Simulation summary

rev-vdW-DF2 predicts that the reaction HCOOH* → COOH* + H* on Rh(211) precovered with 9.4 CO per nm² (1.07 nm² cell) (remark: the barrier may be too high, as the path starts above the reactants' lowest state) has a C-H bond length in the transition state (breaking bond) of 1.35 Å, a magnitude of the imaginary frequency at the transition state in the rigid-slab approximation of 350 1/cm, a net Bader charge of the adsorbate at the transition state of -0.03 e and a zero-point energy correction to the forward activation energy of -0.14 eV. r2SCAN+rVV10 predicts that the etch step *GaCl + Cl2(g) → *GaCl-Cl + Cl (on 1 N), where Cl is shared with Ga (Cl2 splitting its Cl-Cl bond; once the site has reacted with 1 Cl2) on clean GaN(10-10) slab (0.99 nm² cell) (remark: not checked against measurements; a barrierless path may exist; a higher saddle may lie on the way; a lower path may exist; other bonds change too; the product is barely a minimum; the product isn't quite the equation's; the saddle covers only a later part of the step; the saddle covers only part of the step) has an activation barrier in the reverse direction of 0.03 eV. r2SCAN+rVV10 predicts that the reaction Zn-O + CH3OH → Zn-OCH3 + H-O of one molecule with one Zn-O bond in Zn2SiO4 in the amorphous state (at one 2.01 Å bond picked as typical, with the attacked Zn bonded to 4 O, and the leaving O to 1 Si and 3 Zn at angles of 95°, 123° and 135° to the bond, at the transition state) (remark: a learned potential made the glass; other bonds change too) has an imag. freq. (rest of host fixed) of 740 1/cm, a distance between the attacked Zn and the leaving O of 3.00 Å, a distance between the attacked Zn and the O of the molecule of 1.93 Å, a distance between the attacking molecule's oxygen and the transferring hydrogen of 1.25 Å and a distance between the leaving-group oxygen and the transferring hydrogen of 1.21 Å. one-shot HSE06 on r2SCAN+rVV10 orbitals and geometries gives a free-standing (001) film of 6 cation layers cut from polar orthorhombic (Pca21) ZrO2 (polar axis c, 1×2 cell, with 2 × (OH⁻ added on the positive face and H⁺ added on the negative face), doped with 2 Nd for Zr and 1 O vacancy per 53 Å² cell, dopants in the middle layers) (remark: not checked against measurements; sensitive to the arrangement of H; the k-mesh can miss a band edge; 4f levels left out) an ionisation energy EI on the P+ side of 7.25 eV, an ionization energy of the negative polar surface of 7.78 eV, an Eea (positively polarised face) of 2.10 eV, an electron affinity χ of the negatively poled surface of 2.62 eV and a calculated VBM–CBM gap (counting any surface states) of 5.2 eV. rev-vdW-DF2 predicts that the band of the Mo-C stretch of C bonded to Mo and O (one mode per cell) at the reacting site after the step Mo(CO)6 → Mo(CO)5* + CO* on Al(111) with no preadsorbed species (1.1 nm² cell) (remark: the product may have lower forms) has a mean bond distance of the stretching bonds of 2.033 Å. DD-PBE0 on HSE06 geometries predicts that interstitial H next to interstitial H in ZrSiO4 [I41/amd] (charge +1, spin 1/2, about C1 symmetry, nucleus: Si with 4 O at 1.60 to 1.69 Å, 3.87 Å from the atom with the most spin) (remark: this charge is never the stable one; the isotropic part lacks core polarization) has an isotropic hyperfine constant a(²⁹Si) of -7.55 MHz and a ²⁹Si anisotropic HFCC A_aniso (A∥ = A_iso + 2A_aniso) of -0.50 MHz. transition-state theory on RPBE//r2SCAN+rVV10 predicts that the reaction O-WCl4* + H2O2 → O-WCl3(OOH)* + HCl (co-reactant's ligand exchange; following O-H* + WCl5 → O-WCl4* + HCl; the grafted W is bonded to one O and one OH of the surface) on α-cristobalite SiO2(101) with 4.9 single silanols per nm² (1.63 nm² cell) (remark: r2SCAN+rVV10 missed its lab check on barriers; a lower path may exist; the saddle may be that of another motion) has a base-10 logarithm of the per-site rate (s⁻¹, per free site) of barrier crossing from the gas at 1 Torr and 300 °C of 3.3, a base-10 logarithm of the per-site rate (s⁻¹, per free site) of barrier crossing from the gas at 1 Torr and 400 °C of 3.2, a log10 of the rate coefficient in s⁻¹ for crossing the barrier out of the adsorbed state at 100 °C of 5.6, a log10 of the rate coefficient in s⁻¹ for crossing the barrier out of the adsorbed state at 200 °C of 7.3, a log10 of the rate coefficient in s⁻¹ for crossing the barrier out of the adsorbed state at 300 °C of 8.5 and a log10 of the rate coefficient in s⁻¹ for crossing the barrier out of the adsorbed state at 400 °C of 9.3. r2SCAN+rVV10 gives the reaction Sr-O + H2 → Sr-H + H-O of one molecule with one Sr-O bond in SrTiO3 in the amorphous state (at one 2.47 Å bond picked for a low product, with the attacked Sr bonded to 8 O, and the leaving O to 1 Ti and 2 Sr at angles of 102° and 117° to the bond, at the transition state) (remark: a learned potential made the glass; other bonds change too; reducing the cations instead may be far more favourable; the attacked bond doesn't fully break; a higher saddle may lie on the way) a net charge on the attacked Sr by Bader partitioning of 1.62 e, an atoms-in-molecules (AIM) net charge of the leaving oxygen of -1.24 e, a QTAIM charge of the molecule's attacking H atom of -0.46 e and a Bader effective charge of the H atom that undergoes transfer of 0.36 e. HISS predicts that sulfur incorporated on the oxygen sublattice (SO) in rutile tin(IV) oxide (net spin 0 μB at charge +6 and 1 μB at charge +5, in a metastable form at charge +5) (remark: it has rearranged away from the named sites; one charge is never the lowest (negative U); the same atoms are lower as another defect; an unsure charge correction; one vibration describes it poorly; such barriers missed their lab check, and real ones can be far lower) has a classical hole trapping barrier from configuration-coordinate potential energy curves, defect charge +5 before capture of 0.12 eV. GGA-PBEsol predicts that the band of the symmetric C-H stretch of CH3 bonded to C (3 modes per cell) at the reacting site after the step N-H* + Hf(NEtMe)4 → N-Hf(NEtMe)3* + HNEtMe on Si(100)-2×1 saturated with one NH2 and one H per dimer (NH2 groups aligned on one side of the row) (1.2 nm² cell) (remark: not checked against measurements; the product may have lower forms; rough, from few k-points) has an infrared band strength per cell, summed over the two in-plane axes of 140 km/mol. optB88-vdW//rev-vdW-DF2 gives the reaction Mo(acac)3* → Mo(CH3C(O)CC(CH3)O)(acac)2* + H* on Mo(110) predosed with 14.3 Zn per nm² (1.75 nm² cell, acac: acetylacetonate) (remark: the same calculation in rev-vdW-DF2 missed its lab check on clean surfaces' barriers; the clean surface was searched harder than the layer; it binds differently on the clean surface) a difference in gas-referenced transition-state energy between the covered and clean surfaces (covered − clean) of 6.70 eV. HSE06 on r2SCAN+rVV10 geometries gives zinc-doped zinc blende BeO, 4.17 at.% on the cation sublattice (stress-free, one quasi-random Be46Zn2O48 cell) (remark: not checked against measurements) a ΔE vs. wurtzite (B4) of 15.2 meV per formula unit. HSE predicts that a scandium–silicon defect pair (ScHf–SiHf) in ferroelectric orthorhombic hafnium dioxide (charge -2, spin 1/2, about C1 symmetry, nucleus: O with 3 Hf at 2.08 to 2.14 Å, 2.65 Å from the atom with the most spin) (remark: the electron may be partly the host's own) has an isotropic part of the ¹⁷O hyperfine tensor of -45.8 MHz, a uniaxial hyperfine constant b of the oxygen-17 nucleus (A∥ = a + 2b) of -4.64 MHz, a ¹⁷O quadrupole coupling constant of -1.34 MHz, a quadrupolar asymmetry parameter ηQ of 0.74, a Voronoi atomic spin population ρ of 0.050 electrons and a s-orbital spin population in the atom's PAW sphere of 0.005 electrons. HSE06 on r2SCAN geometries gives InSb (F-43m) with Sn on 3.12% of the In sites (4.5×10²⁰ cm⁻³) (periodic array of neutral dopants, at the undoped r2SCAN+rVV10 lattice, no spin-orbit coupling) (remark: not checked against measurements) a Fermi level relative to the conduction band minimum in the rigid-band model of the undoped host with the same number of electrons of 0.979 eV and a Fermi-level density of states N(EF) for the same number of electrons in rigid host bands of 2.5e+21 per eV per cm³. DD-RSH-CAM gives Ba on Al's site in luzonite Ga3AlAs4 [P-43m] (an ordered alloy) (remark: this method missed its lab check) an ε(+1/0) − Ev of 0.34 eV, a donor ionization energy (+1/0) of 1.55 eV, an acceptor ionization energy (0/-1) of 0.75 eV and an Ec − ε(0/-1) of 1.14 eV. r²SCAN predicts that a Zn atom (bonded to 4 O at 1.94 to 2.05 Å) in a-GaZnO (Ga:Zn = 1:2) (defect-free, quenched sample 6) (remark: such values missed their lab check; a learned potential made the glass) has a ⁶⁷Zn C_Q of 20.0 MHz and a ηQ of 0.50.